| crystal | case | functional | remark | activation barrier (from the adsorbed state) [eV] | transition-state energy (relative to the separated reactants) [eV] | reverse barrier (from an intermediate) [eV] | overall barrier (largest rise from any state to a later one, desorption included) [eV] |
|---|---|---|---|---|---|---|---|
| SiO2 (amorphous, OH surface density 4.1/nm²) | etch step (*O)2Si(OH)2 + H2O(g) + NH3(g) → (*O)Si(OH)3 + *OH + NH3(g) (H2O breaking the Si-O back bond, with NH3 as the proton's relay; once the site has reacted with 1 H2O), Si site, reactant r(Si-O) = 1.61, 1.63, 1.63, 1.63 Å, rupture of the 1.63 Å bond, A_cell = 1.45 nm² | RPBE//r2SCAN+rVV10 | r2SCAN+rVV10 missed its lab check on barriers; a higher saddle may lie on the way; one patch of a glass that a learned potential made; one site of one small amorphous model; the surface is metastable, as it has a lower form | 1.25 | 0.61 | 0.31 | 1.25 |